Computed values

Q: What does PBE0-D3(BJ)//ωB97X-D3(BJ) give for the gas-phase dissociative electron attachment e⁻ + VEtCl3 → VEtCl2 + Cl⁻ (remark: not checked against measurements)?
A: The thermochemical threshold at 0 K is -0.19 eV.

Task: estimate the HSE result for a Zn atom (bonded to 4 O at 1.93 to 2.07 Å; 6.7 Å into the amorphous InGa3Zn2O8 from the interface) in a stack of amorphous HfO2 on amorphous InGa3Zn2O8 (remark: one small model of the interface).
Answer: ground-state IAO charge of Zn 1.54 e

Task: estimate the r²SCAN result for interstitial Ru in a-SiCN:H with 39 at.% H (total cell charge +2, mean over cells of the lowest-energy site) (remark: this method missed its lab check; the glass is a bond-switching model).
Answer: separation of the ruthenium atom from its closest neighbor 1.63 angstrom

Q: What does ωB97M-V//r²SCAN+rVV10 give for HCl on the 2×1 reconstructed Si(100) surface terminated by one F per dimer atom (molecularly adsorbed at 0.85 per nm²) (remark: not checked against measurements)?
A: The Ead (negative values indicate attraction to the surface) is -0.26 eV.

Task: estimate the RPBE + transition-state theory with r²SCAN vibrations result for a native nickel interstitial in trigonal Al₃Ni₂ [#164] (remark: the same calculation in r2SCAN missed its lab check on diffusion in compounds; a lower path may exist).
Answer: log10(D_defect,c / cm² s⁻¹) at 300 °C -38.4

Task: estimate the optB88-vdW//rev-vdW-DF2 result for Ni(cyclo[CCHCHCHCH])Cp adsorbed on Al/Ni-terminated NiAl(110) (remark: the same calculation in rev-vdW-DF2 missed its lab check).
Answer: ΔEf (vs. Ni(s), CH₄(g), H₂(g)) 11.11 eV

Task: estimate the harmonic transition-state theory on r²SCAN+rVV10//rev-vdW-DF2 result for CCCCC* → CCC* + C2* on Si-terminated C54-TiSi₂(111) (remark: the same calculation in rev-vdW-DF2 missed its lab check on barriers; the surface itself rearranges; a much lower path may exist).
Answer: log10 kf(200 °C) in s⁻¹ -0.3, log10 kf(300 °C) in s⁻¹ 2.2, log10 kf(400 °C) in s⁻¹ 4.0 and common logarithm of the rate constant of the back reaction in s⁻¹ per site, at 300 °C and unit coverages 6.3

Q: What does r²SCAN + spin-orbit coupling + Boltzmann transport with a constant mean free path give for cubic Ag₂AlSc [#225] (DFT-r2SCAN optimised crystal structure) (remark: the same calculation in r2SCAN missed its lab check)?
A: The ordinary low-field Hall coefficient RH at 295 K (negative for electrons) is 2.76 ×10⁻¹⁰ m³/C.

Q: What does GGA-PBEsol give for cubic BaCd [#221] (DFT-r2SCAN optimised crystal structure)?
A: The average carrier speed at the Fermi level is 6.54 ×10⁵ m/s.

Task: estimate the r²SCAN result for an O atom (bonded to 1 In, 1 Ga and 2 Zn; 2.91 Å from the defect) at an O vacancy holding one H (charge +1; as H on metal; the missing O was bonded to 1 In, 1 Ga and 2 Zn; nearest metals Zn at 1.8 Å, In at 2.2 Å, Zn at 2.3 Å, Zn at 3.0 Å and Ga at 3.1 Å) in amorphous InGaZnO₄ cooled from the melt at 3 K/ps (remark: such values missed their lab check; a learned potential made the glass).
Answer: ¹⁷O QCC (C_Q) -1.39 MHz and asymmetry parameter η of the electric field gradient tensor 0.81

Task: estimate the transition-state theory on rev-vdW-DF2//r²SCAN+rVV10 result for the reaction O-H* + Hf(OiPr)4 → O-Hf(OiPr)3* + iPrOH (Hf(OiPr)4 = tetraisopropoxohafnium) at a full inhibitor layer of (dimethylamino)trimethylsilane (bound by SiMe3(NMe2) + H* → SiC3H9* + C2H7N; 2.8 per nm²) on amorphous SiO2 with 4.1 OH per nm² (1.45 nm² cell, gas at 10 Pa) (remark: not checked against measurements; one patch of a glass that a learned potential made; the slab has a lower form; with estimated vibrations).
Answer: Arrhenius activation energy referenced to the adsorbed state at 250 °C 1.46 eV, log10[k(250 °C)/s⁻¹] for the adsorbed precursor state reacting -4.5, log10 of the backward rate constant (s⁻¹) at 250 °C 10.8 and log10 of the reaction probability per surface collision at 250 °C -18.1

Q: What does r²SCAN give for HfO₂ (Pca2₁) ((011)-oriented film, +3% biaxial strain) (remark: not checked against measurements)?
A: The lattice parameter a is 5.404 angstrom, the lattice parameter b is 5.046 angstrom and the lattice constant c is 5.096 angstrom.

Q: What does PBEsol + transition-state theory with r²SCAN vibrations give for cubic Mo₃Si (trimolybdenum silicide) [#223] (0.2 atomic percent excess silicon) (remark: the same calculation in r2SCAN missed its lab check on diffusion in compounds; a lower path may exist)?
A: The Ea(Df.u., 300 °C) for net transport of whole formula units, non-tracer is 3.19 eV, the log10 D of whole formula units (D in cm²/s, net transport, not tracer) at 100 °C is -47.4, the log10 D of whole formula units (D in cm²/s, net transport, not tracer) at 300 °C is -32.4 and the log10 D of whole formula units (D in cm²/s, net transport, not tracer) at 400 °C is -28.2.

Task: estimate the ωB97M-V//ωB97X-D3(BJ) result for bond cleavage in isolated CF₃COOH⁻ giving CF₃CO⁻ + OH (parent molecule: trifluoroacetic acid) (remark: not checked against measurements; the ion is at best metastable).
Answer: ΔE of dissociation at 0 K 3.03 eV

Task: estimate the r²SCAN+rVV10 result for one Fe atom on suspended single-layer 1H-WSe₂ with a vacancy cluster of one W plus its six nearest-neighbour Se atoms (remark: this method missed its lab check; the empty opening is metastable).
Answer: binding energy at the most stable site, relative to the free atom (positive = bound) 5.38 eV, formation energy at the most stable site, referenced to bulk Fe -0.50 eV and energy change from an adatom on the pristine sheet to the most stable site -4.10 eV

Q: What does PBE0-D3(BJ)//ωB97X-D3(BJ) give for the gas-phase dissociative electron attachment e⁻ + Zn(OH)2 → Zn(OH) + OH⁻ (remark: not checked against measurements)?
A: The thermochemical threshold at 0 K is 2.47 eV.

Task: estimate the r²SCAN result for glide by [010] on the (101) slip plane of orthorhombic IrSi (iridium monosilicide) [#62] (interplanar spacing at the slip plane 1.69 Å, lattice parameters b < a < c) (remark: not checked against measurements).
Answer: unstable stacking-fault energy, also relaxed sideways 1055 mJ/m² and normalized displacement at the GSFE curve maximum, with sideways relaxation also allowed 0.5

Task: estimate the r²SCAN-D4//ωB97X-D3(BJ) result for the gas-phase dissociative ionization e⁻ + Se(OH)(OMe) → Se(OMe)⁺ + OH + 2 e⁻ (remark: not checked against measurements).
Answer: thermochemical threshold at 0 K 11.43 eV

Q: What does ωB97X-D3(BJ) give for gaseous MoBr2⁺ (quartet, cation of: molybdenum dibromide)?
A: The Mo Hirshfeld charge is 0.82 e, the Hirshfeld charge per Br atom is 0.09 e, the Hirshfeld spin density on Mo is 2.90 and the Hirshfeld spin population per Br atom is 0.05.

Task: estimate the RPBE//rev-vdW-DF2 result for Rh(CH2CHCH2) adsorbed on Si-terminated MnP-type RhSi(011) (axes b < a < c) (remark: the same calculation in rev-vdW-DF2 missed its lab check).
Answer: ΔEf (vs. Rh(s), CH₄(g), H₂(g)) 2.82 eV

Task: estimate the r²SCAN result for Gd-substituted wurtzite GaN (16.7% cation-site substitution) ((0001) film, +3% epitaxial strain, one Ga₄₀Gd₈N₄₈ SQS supercell, single-domain state) (remark: not checked against measurements).
Answer: elastic stiffness coefficient c11 (Voigt notation) 245 GPa, elastic stiffness coefficient c12 (Voigt notation) 96 GPa, elastic stiffness coefficient c13 (Voigt notation) 94 GPa, elastic stiffness coefficient c33 (Voigt notation) 252 GPa and elastic stiffness coefficient c44 (Voigt notation) 83 GPa

Task: estimate the r²SCAN-D4//PBE0-D3(BJ) result for the gas-phase reaction SiMe3(dmp) → SiMe3 + dmp (dmp: 3-dimethylaminopropyl) (remark: not checked against measurements).
Answer: bond dissociation energy at 298 K (as an enthalpy) 338.0 kJ mol⁻¹

Q: What does transition-state theory on r²SCAN-D4//PBE0-D3(BJ) give for the gas-phase reaction MoCl4(thf)2 + SiH4 → MoHCl3(thf)2 + SiH3Cl (thf: tetrahydrofuran) (remark: not checked against measurements; oxidative addition wasn't searched)?
A: The log10(k′/s⁻¹), with k′ the pseudo-first-order rate constant at 100 Pa co-reactant and 200 °C is -6.6, the log10(k′/s⁻¹), with k′ the pseudo-first-order rate constant at 100 Pa co-reactant and 300 °C is -5.0 and the log10(k′/s⁻¹), with k′ the pseudo-first-order rate constant at 100 Pa co-reactant and 400 °C is -3.9.

Q: What does r²SCAN+rVV10 give for an isolated slab with 6 metal-atom layers built from bulk P21/c ZrO₂ in the (100) orientation (NH₃ coverage of 2 per 28 Å² on each side) (remark: not checked against measurements; the lowest empty level may be a vacuum state; sensitive to the arrangement of H; the k-mesh can miss a band edge)?
A: The E_vac − E_CBM averaged over both faces is 0.46 eV and the calculated band gap (counting any surface states) is 4.09 eV.

Q: What does PBEsol (partly with r²SCAN force constants) + T-matrix and Boltzmann transport give for arsenic at the silicon position in 4H-silicon carbide (polytype 4H, cubic (k) Si site, charge state +1, N_def = 1E20 cm^-3, direction-averaged, carrier scattering of phonons omitted) (remark: the same calculation in r2SCAN missed its lab check on dopants that give free carriers; the defect's scattering is probably a little low)?
A: The phonon thermal conductivity degradation (T = 300 K) is 48 % and the defect-induced thermal resistivity at 300 K is 2.2 m K/kW.

Q: What does r²SCAN give for a Zn atom (bonded to 4 O; 3.39 Å from the defect) at an O vacancy holding one H (charge -1; as H on metal; the missing O was bonded to 4 In; nearest metals In at 1.7 Å, In at 2.2 Å, In at 2.3 Å, In at 2.6 Å and In at 3.7 Å) in amorphous multicomponent oxide with In, Ga and Zn cations in a mole ratio of 5:1:6 (remark: such values missed their lab check; a learned potential made the glass; it may ionize in a larger cell; metals trap two of the electrons, and in HSE06 such forms are almost never as stable as charge +1)?
A: The ⁶⁷Zn NQCC (C_Q) is 13.5 MHz and the asymmetry parameter η of the electric field gradient tensor is 0.47.

Q: What does ωB97X-D3(BJ) give for the transition state of the gas-phase reaction Hf(CH3O)(MeCp)2(CH3) + Si(NH2)4 → Hf(NHSi(NH2)3)(CH3O)(MeCp)(CH3) + MeCpH (singlet path; second reactant: a molecular model of an amino group; surface modeled: silicon nitride; MeCpH: 1-methylcyclopentadiene) (remark: another of the model's groups binds in the highest saddle, which may lie too low)?
A: The r_H–C (forming bond) is 1.41 angstrom and the BO_Mayer(H–C) of the forming bond is 0.52.

Task: estimate the rev-vdW-DF2 result for interstitial S in the subsurface of Al-terminated RuAl(100) (1.4 S/nm², most stable site at depth ≤ 2.15 Å) (remark: a host atom moved far off its site; metastable, as a structure with a displaced host atom lies over 1 eV lower).
Answer: Δz of S from the topmost clean-surface atoms (positive outward) -1.92 angstrom, nearest-neighbor S–Ru distance 2.14 angstrom, nearest-neighbor S–Al distance 2.26 angstrom and net charge on sulfur (Bader partitioning) -1.06 e

Q: What does ωB97M-V//PBE0-D3(BJ) give for the gas-phase reaction [Ge(OEt)2]2 → 2 Ge(OEt)2 (remark: not checked against measurements)?
A: The enthalpy of dissociation at 298 K is 110.9 kJ mol⁻¹, the G(products) − G(reactants) at 298 K and 1 bar is 51 kJ mol⁻¹, the G(products) − G(reactants) at 500 K and 1 bar is 9 kJ mol⁻¹ and the G(products) − G(reactants) at 700 K and 1 bar is -31 kJ mol⁻¹.

Q: What does r²SCAN give for polar orthorhombic (Pca21) Hf0.5Zr0.5O2 with Ga on 6.25% of the cation sites and compensating vacancies on 1.56% of the O sites ((111) film at +1% biaxial strain, one quasi-random Hf15Zr15Ga2O63 cell, lowest unconstrained path found for polarization reversal in 32 formula units) (remark: not checked against measurements)?
A: The energy barrier for polarization reversal is 28.3 meV per formula unit.

Q: What does DD-RSH-CAM give for boron in an interstitial position in monoclinic ordered In₀.₁₂₅Al₀.₈₇₅N [#8] (ordered alloy) (remark: a lower state may be missing; this method missed its lab check)?
A: The highest thermodynamically stable charge state is 3 e and the lower limit of the stable charge states is -1 e.

Task: estimate the CCSD(T)//ωB97X-D3(BJ) result for the vapor-phase ligand metathesis of RuF₅ with AlH(CH₃)₂ giving RuHF₄ and Al(CH₃)₂F (remark: not checked against measurements).
Answer: enthalpy of reaction at 298 K -298.5 kJ mol⁻¹